r2SCAN+rVV10 run on lone Ge adatom on otherwise adsorbate-free α-Al₂O₃(0001) (remark: not checked against measurements) finished: adatom binding energy relative to the free atom (negative = bound) = -1.993 eV
HSE06 at r2SCAN's lattice run on indium phosphide, S-on-P substitution complexed with H in an interstitial position, charge 0, C3v symmetry, local vibrational mode: the 3rd highest of 4 found about its light atoms, 2-fold degenerate, in a phonon gap (remark: its lab check passed, but had no case like this; the structure may be metastable in r2SCAN) finished: ω_harm (64-site cell, 1 k-point) = 259 cm-1
r2SCAN on HSE06 geometries run on monoclinic HfO2 (P21/c), W on Hf's site next to Y on Hf's site, charge 0, spin 1/2, about C1 symmetry, nucleus: Hf with 7 O at 2.04 to 2.23 Å, 3.4 Å from the atom with the most spin (remark: hardly checked against measurements for such a metal; the isotropic part lacks core polarization) finished: ¹⁷⁷Hf isotropic hyperfine parameter a_iso = 27.5 MHz, ¹⁷⁷Hf dipolar HFC A_dip (A∥ = A_iso + 2A_dip) = 0.86 MHz
GGA-PBEsol run on α-cristobalite SiO₂(101) surface with 4.9 single silanol groups per nm², band of the Si-O stretch of OH bonded to Si (mixed with the bend of OH bonded to Si; motion of the slab's own bonds; the lower in wavenumber of 2 such; 2 modes per cell) at the reacting site before the step O-SiMe3* + AlMe2(OiPr) → O-AlMe(OiPr)* + SiMe4 (earlier: SiMe3(NMe2) binds at O-H and loses NMe2 as HNMe2), slab model with a cell area of 1.6 nm² (remark: not checked against measurements; rough, from few k-points) finished: IIR per cell (in-plane, x + y) = 140 km/mol